First-principles data

antipolar orthorhombic (Pbca) Hf0.5Zr0.5O2 with Sr on 3.12% of the cation sites and compensating vacancies on 1.56% of the O sites, clamped to the polar phase's (111) plane at 0% biaxial strain, in its own lowest orientation, one quasi-random Zr16Hf15SrO63 cell by PBEsol (remark: not checked against measurements) → shortest edge of the pseudocubic cell 5.026 Å, middle edge of the pseudocubic cell 5.087 Å, longest edge of the pseudocubic cell 5.250 Å